Simulation summary

- HgBeGeTe$_{4}$ (I$\bar{4}$): r²SCAN volume per atom 30.6 Å3/atom
- Sn$_{3}$TeSe$_{5}$ (R3): rev-vdW-DF2 volume per atom 27.9 Å3/atom